1. w-AlN, Os atom occupying an Al lattice site (Os_Al), charge +3, spin 1, about C3v symmetry, nucleus: N with 4 Al at 1.86 to 1.91 Å, 3.7 Å from the atom with the most spin, mean of 6 alike: HSE06 hybrid DFT isotropic ¹⁴N hfcc 0.65 MHz, nitrogen-14 anisotropic hyperfine parameter (A∥ − a)/2 0.25 MHz, ¹⁴N NQCC 0.12 MHz, EFG asymmetry parameter η 0.38, net spin within the atom's Voronoi cell 0.008 electrons, net s-electron spin within the atom's projector augmented-wave sphere 0.001 electrons
2. wurtzite GaN, Ca-Zn pair (Ca_Ga–Zn_Ga), charge -1, spin 1/2, about Cs symmetry, nucleus: N with 3 Ga at 1.91 to 1.92 Å and 1 Zn at 2.00 Å, 3.11 Å from the atom with the most spin, mean of 2 alike: r²SCAN on HSE06 geometries (remark: in a test radical the isotropic part was over 25% off the all-electron value) isotropic ¹⁴N hfcc 2.93 MHz, nitrogen-14 anisotropic hyperfine parameter (A∥ − a)/2 1.95 MHz